Computed values

polar orthorhombic (Pca21) HfO2 with La on 6.25% of the cation sites and compensating vacancies on 1.56% of the O sites, (111) film at +1% biaxial strain, one quasi-random Hf30La2O63 cell
functional: r2SCAN+rVV10
Z*(La), mean: 4.28 e
Z*(Hf), mean: 5.18 e
Z*(O), mean: -2.60 e